DFT results

monoclinic zirconium oxide (No. 14), Ta(Zr)-Sr(Zr) associate, charge 0, spin 1/2, about C1 symmetry, nucleus: Zr with 7 O at 2.04 to 2.24 Å, 3.13 Å from the atom with the most spin by PBEsol on HSE06 geometries (remark: this charge is never the stable one; the isotropic part lacks core polarization) -> axial ⁹¹Zr hyperfine coupling b (A∥ = a + 2b) 0.15 MHz
ordered Hf0.5Zr0.5O2 (No. 7), Ta(Hf)-Sr(Hf) associate, polar orthorhombic phase, Hf and Zr in alternate (001) planes, charge -2, spin 1/2, about C1 symmetry, nucleus: Zr with 7 O at 2.07 to 2.23 Å, 3.44 Å from the atom with the most spin by HSE06 hybrid DFT (remark: hardly checked against measurements for such a metal; the isotropic part lacks core polarization) -> axial ⁹¹Zr hyperfine coupling b (A∥ = a + 2b) -0.58 MHz